formula; space group; functional; remark; excess enthalpy over a mechanical mixture of C2/m Ta2PdS6 and C2/m Nb2PdS6 [meV per atom]
NbPdS6Ta; Cm; r²SCAN+SOC; doubtful: it includes the strain energy of another functional's geometry; 0.096